First-principles data

Q: What does PET-MAD-S 1.6 (machine-learned potential) give for B12PbGe (space group P4/mmm)?
A: The E_f is 0.22 eV/atom.